Computed values

With r²SCAN on r²SCAN+rVV10 geometries, we obtain for an S atom (bonded to 2 Si and Ti of the surface) of reacted SF4 (split into S (on Si and Ti), 3 × F (on Ti) and F (on Si and Ti)) on bare C54-TiSi2(001) (coverage 0.64 per nm²) (remark: the thin slab distorts; the surface is metastable, as it has a lower form; other products may be lower) a S Bader charge (ground state) of -1.25 e, a Bader charge on S in the core-hole state, including the charge of the hole of -0.86 e and a ΔN_Bader of the adsorbate (core-hole state minus ground state, overestimates charge transfer) of 0.63. With r²SCAN on r²SCAN+rVV10 geometries, we obtain for an S atom (bonded to O and Al of the surface) of adsorbed atomic S on bare α-Al2O3(0001) (coverage 0.73 per nm²) (remark: less sure, as electrons probably drifted into a level that the hole pulls down) a Bader charge on S in the core-hole state, including the charge of the hole of 0.06 e and a ΔN_Bader of the adsorbate (core-hole state minus ground state, overestimates charge transfer) of 0.64. Calculations on an S atom (bonded to 2 H, and to 2 Co of the surface) of intact adsorbed H2S on bare Co(0001) (coverage 1.19 per nm²) with r²SCAN on r²SCAN+rVV10 geometries (remark: at best metastable, as a reacted form is lower) yield a S Bader charge (ground state) of -0.07 e, a Bader charge on S in the core-hole state, including the charge of the hole of -0.29 e and a ΔN_Bader of the adsorbate (core-hole state minus ground state, overestimates charge transfer) of 0.80. Calculations on a H–H defect pair (H_i–H_i) in sphalerite (ZnS) (charge 0, atom: S with 4 Zn at 2.32 to 2.37 Å, 2.8 Å from the defect) with r2SCAN meta-GGA yield a net Bader charge on S in the ground state of -0.93 e and a change in S Bader charge relative to the perfect crystal of 0.01 e.